## monoclinic ZrO2 (P21/c), Ni on Zr's site, charge -1, spin 1/2, about C1 symmetry, nucleus: Zr with 7 O at 2.05 to 2.30 Å, 3.8 Å from the atom with the most spin
PBEsol on HSE06 geometries results
remark: not checked against measurements
⁹¹Zr nuclear quadrupole coupling constant (NQCC): -27.3 MHz